At the r2SCAN+U level, Bi2MnTiO6(10-1) (P2_1) shows a surface energy of 0.71 J/m2.